At the r²SCAN+rVV10 level, monoclinic FeAsO4(001) (11.0 Å thin film) (remark: not the ground state) shows a maximum spin magnetic moment on a single atom of 3.968 μ_B.